Calculated properties

Q: What does r2SCAN+rVV10 give for TiSe2/monolayer α-In2Se3 (tetrahedral In down)?
A: The unrelaxed work of separation is 0.234 J/m², the spacing is 3.41 Å, the work function of the contact is 5.53 eV and the change of vacuum level on adding the sheet is 1.08 eV.